First-principles data

formula & space group & case & functional & remark & result \\
\hline
Bi(OtBu)3 adsorbed on hydroxylated α-Al2O3(0001), with 15.3 bridging OH per nm² & - & molecular adsorbate, areal density 0.73 nm⁻² & RPBE-D3//r²SCAN+rVV10 & not checked against measurements & electronic adsorption energy ΔE_ads, exothermic negative -1.79 eV \\
atomic Si adsorbed on Ni/Si-terminated NiSi(111) precovered with 2.6 Si per nm² & - & simulation cell of 1.54 nm² in the surface plane & rev-vdW-DF2 & - & shortest adsorbate-surface Si-Si bond length 2.50 Å; shortest interfacial Si–Ni bond, adsorbate Si to surface Ni 2.53 Å \\
gaseous SSCl & - & name: chlorosulfidosulfur & ωB97M-V//ωB97X-D3(BJ) & not checked against measurements & adiabatic ionization energy 9.07 eV \\
hydrogenated amorphous silicon carbonitride (SiCN:H) with 21% H (modelled as Si46N32C26H28) & - & one Xe atom, at one cell's lowest site, centred 2.22 Å from the nearest atom of the undisturbed glass, closest contact Xe to H 2.30 Å & r²SCAN on r²SCAN+rVV10 geometries & not checked against measurements; the glass is a bond-switching model & E_sol (vs. free gas, < 0 if bound) 1.41 eV \\
gaseous Hf(OH)2 & - & name: dihydroxohafnium & binary-encounter-Bethe (BEB) theory on Hartree-Fock orbitals with an ωB97M-V threshold & not checked against measurements; Hartree-Fock's electronic state may differ from DFT's & peak total electron-impact ionisation cross-section 8.57 Å²; electron energy at the ionization cross section maximum 70 eV \\
hexagonal La2O3 & - & Pb_{La} center & r²SCAN with HSE06 band edges & this method missed its lab check on levels & no-phonon line energy for electron trapping by the defect in charge state +1 3.35 eV; E_rel (e⁻ capture at q = +1) 1.70 eV; mean phonon energy of the q → q − 1 electron-capture transition with q = +1 47 meV; classical CC-diagram barrier to nonradiative electron trapping by a defect of charge +1 0.40 eV; luminescence band width at room temperature for capture of an electron by the defect with charge +1 0.78 eV \\
a-GaZnO (Ga:Zn = 2:1) & - & O atom (bonded to 2 Ga and 1 Zn at 1.81 to 2.05 Å), non-defective cell, melt-quench realization 2 & HSE06 on r²SCAN geometries & such values missed their lab check; a learned potential made the glass & oxygen-17 quadrupolar coupling C_Q -5.32 MHz \\
additional iridium atom in the amorphous SiO2 matrix & - & q = +2, EF = Eg/2 above the VBM, average of the lowest-energy sites of all cells & HSE06 on r²SCAN geometries & not checked against measurements; a learned potential made the glass & incorporation energy relative to an isolated Ir atom 0.35 eV \\
(011) face of HfO2 in the polar o-phase (Pca2_1) & - & polar axis c, bare, lowest termination found, mean of both sides, with O²⁻ added on the polarization's positive face and O²⁻ taken off on its negative one & r²SCAN+rVV10 & not checked against measurements & surface energy 1.99 J/m² \\
oxygen vacancy (V_O) close to the interface between amorphous SiO2 and amorphous InGaZnO4 (model 2) & - & within a-SiO2, 5.7 Å beyond interface 2, first shell of 2 Si & HISS & one site in one model; not converged with the cell's size; the same calculation in HSE06 missed its lab check & effective electron correlation energy, U_eff, of the defect in charge state +1 -0.55 eV \\
aqueous conversion of [BiF2(H2O)5]⁺ (distorted pentagonal bipyramidal, singlet) to [BiF2(H2O)3]⁺ (square pyramidal, singlet) & - & stoichiometry completed with H₂O(l) & PBE0-D3(BJ)/SMD//B3LYP-D4 with no outer waters & not checked against measurements & standard Gibbs free energy change at 25 °C -3.9 kJ/mol \\
Zr2Al & I4/mcm & (001) top surface, current in that plane and perpendicular to [100], single crystal with fully diffuse surfaces & r²SCAN + a Boltzmann size-effect model & not checked against measurements; its bulk resistivity comes from a calculation that missed its lab check & 295 K resistivity of a square nanowire, 5 nm × 5 nm cross-section 78.6 μΩ-cm; 295 K resistivity of a square nanowire, 10 nm × 10 nm cross-section 64.8 μΩ-cm; 295 K resistivity of a square nanowire, 20 nm × 20 nm cross-section 58.2 μΩ-cm \\
additional lanthanum atom in the amorphous InGaZnO4 matrix & - & Fermi level at the middle of the band gap & DD-PBE0 on r²SCAN geometries & not checked against measurements; a learned potential made the glass & minimum-energy charge state q 3 e \\
HCl* + O* -> OH* + Cl* step on the Mo(321) slab & - & - & optB88-vdW//rev-vdW-DF2 & the same calculation in rev-vdW-DF2 missed its lab check; a lower minimum lies just before the saddle; no saddle was found on the path; the top lies below the separated reactants or products & energy barrier of the proposed pathway from the isolated adsorbed reactants -0.13 eV \\
the reaction RuO(CH2CHCHCH2)* → Ru(CH2CHCHCH2)* + O* on Ru(0001) & - & - & RPBE//rev-vdW-DF2 & - & barrier height from the adsorbed reactant to the transition state 0.25 eV \\
Si-Si bond oxidation step with HO2⁻(aq) for Si(OH)F-Si on a (100)-like edge of a ten-atom cage cluster cut from bulk Si and terminated with H & - & 3 more waters included explicitly, 1 mol dm⁻³ etchant, oxidation proceeds stepwise & LC-ωPBE-D3(BJ)/SMD//B3LYP-D4 & this method missed its lab check & Gibbs free energy of the reactant complex relative to the separated reactants at 25 °C -19.4 kJ/mol; G(adduct intermediate) − G(separated reactants) at 25 °C -19.5 kJ/mol; ΔG‡ of TS2 for Si–O formation with Si–Si cleavage, O–O cleavage and H transfer at 25 °C, measured from the separated reactants 16.0 kJ/mol; free energy of the product complex with respect to the isolated reactants at 25 °C -530.4 kJ/mol \\